DFT results

| Formula | Symmetry | System | Functional | Remark | Result |
|---|---|---|---|---|---|
| Li/B co-doped zinc-blende ZnO (25% Li and 25% B, as fractions of cation sites) | - | cell and ions relaxed to zero stress, single Zn24Li12B12O48 SQS cell | HSE06 on r2SCAN+rVV10 geometries | not checked against measurements | ΔE vs. wurtzite (B4) 13.6 meV per formula unit |
| rhombohedral germanium(II) telluride | #160 | polar rhombohedral, tensile loading along [10-11] with the other five stress components relaxed | RPBE | the same calculation in r2SCAN missed its lab check; the functionals may not fail in the same way | ideal tensile strength (ITS, first local maximum in true stress) 0.86 GPa |
| a-SiO2 with 4.1 surface OH sites per nm² | - | band of the O-H stretch of hydrogen-bonded OH bonded to Si (the lower in wavenumber of 2 such; one mode per cell) at the reacting site after the step O-H* + O-Ru(C5H5)* → (O)2Ru* + CpH (earlier: RuCp2 binds at O-H and loses Cp as CpH), slab model with a cell area of 1.5 nm² | rev-vdW-DF2 | such values missed their lab check in r2SCAN+rVV10; one small patch, and a learned potential made the glass; the product may have lower forms | ν̃_harm 3298 cm⁻¹ |
| diamond-cubic germanium | - | S_Ge–B_Ge center, trigonal C_3v center with net charge +1, cell parameters taken from experiment | DFT-PBEsol | - | ⟨d(B–Ge)⟩ (defect B, 3 neighbors, 64-site cell, 1 k-point) 2.073 Å; ⟨d(S–Ge)⟩ (defect S, 3 neighbors, 64-site cell, 1 k-point) 2.426 Å |